DFT results

amorphous InGaZnO4 of low density (4.75 g/cm³), O atom (bonded to 2 In, 1 Ga and 1 Zn; 3.03 Å from the defect) at an O vacancy (charge 0; the missing O was bonded to 2 Ga and 1 Zn; nearest metals Ga at 2.1 Å, Ga at 2.4 Å, Zn at 2.6 Å, In at 3.6 Å and In at 3.6 Å) | HSE06 on r²SCAN geometries (remark: such values missed their lab check; a learned potential made the glass) | quadrupole coupling C_Q of ¹⁷O 3.40 MHz
gaseous AsFCl2, name: dichlorofluoroarsine | ωB97X-D3(BJ) | harmonic wavenumber (mode 1 of 6 in ascending order) 163 cm-1 | harmonic wavenumber (mode 2 of 6 in ascending order) 216 cm-1 | harmonic wavenumber (mode 3 of 6 in ascending order) 250 cm-1 | harmonic wavenumber (mode 4 of 6 in ascending order) 421 cm-1 | harmonic wavenumber (mode 5 of 6 in ascending order) 441 cm-1 | harmonic wavenumber (mode 6 of 6 in ascending order) 702 cm-1
gas-phase ion-pair formation e⁻ + SiF3(OMe) → SiF2(OMe)⁺ + F⁻ + e⁻ | r²SCAN-D4//ωB97X-D3(BJ) (remark: not checked against measurements) | thermochemical threshold energy at 0 K 11.57 eV
gaseous ZnMe(OAc)⁻, doublet, anion of: (acetato)(methyl)zinc | ωB97X-D3(BJ) (remark: the ion is at best metastable) | Zn-C distance (center to ligand) 2.034 Å | shortest Zn-O distance (center to ligand) 2.249 Å | longest Zn-O distance (center to ligand) 2.256 Å | C-Zn-O angle 111 degrees | O-Zn-O angle 59 degrees
Si(100)-(2×1), with one NH2 and one H on each dimer, and every NH2 on the same side of the row, C atom (in C5H8O2; bonded to 2 C and O) of reacted acetylacetone (enol) (inserted into a surface Si-Si bond), coverage 0.85 per nm² | PBEsol ΔSCF on r²SCAN+rVV10 geometries (remark: other products may be lower) | core-level C 1s binding energy (from the vacuum level of the adsorbate-free surface, calibrated to one measured line) 290.33 eV
amorphous HfO2 with 6.7 OH per nm², surface Hf atom (bonded to 6 O, and to N of the adsorbate; 3.2 Å below the adsorbate-free surface's top heavy atom) beside intact adsorbed NMe3, coverage 0.84 per nm² | r²SCAN ΔSCF on r²SCAN+rVV10 geometries (remark: its lab check passed, but had no case like this; one small patch, and a learned potential made the glass; less sure for a transition metal in a compound) | core-level Hf 4f7/2 binding-energy shift (relative to the substrate's own line) 0.25 eV | initial-state part of the Hf 4f7/2 shift (relative to the substrate's own line) 0.20 eV | final-state (screening) part of the Hf 4f7/2 shift (relative to the substrate's own line) 0.05 eV
zinc blende BN, Ru<sub>B</sub> center, defects of charge +1, ignoring scattering from mobile carriers | r²SCAN + T-matrix and Boltzmann transport (remark: this method missed its lab check on dopants that give free carriers; the defect's scattering is probably a little low) | threshold defect concentration (lowering the lattice thermal conductivity at 300 K by 10%) 3.6e+18 cm⁻³ | threshold defect concentration (lowering the lattice thermal conductivity at 300 K by 50%) 6.6e+19 cm⁻³
gaseous AsH3 | PBE0-D3(BJ) | As-H distance (centre to ligand) 1.518 Å | intrinsic atomic orbital charge on the central As 0.03 e | Bader charge on the central As 0.80 e